[PBEsol + transition-state theory with r²SCAN vibrations] pentamolybdenum trisilicide (Mo₅Si₃) in I4/mcm, ideal stoichiometry (remark: the same calculation in r2SCAN missed its lab check on diffusion in compounds; a lower path may exist): Arrhenius activation energy of the c-axis mass-transport diffusion coefficient of Si (not the tracer coefficient) at 300 °C = 2.60 eV, log10 D_Si (cm²/s) at 100 °C, ∥ c, net transport, not tracer = -36.4, log10 D_Si (cm²/s) at 300 °C, ∥ c, net transport, not tracer = -24.3, log10 D_Si (cm²/s) at 400 °C, ∥ c, net transport, not tracer = -20.9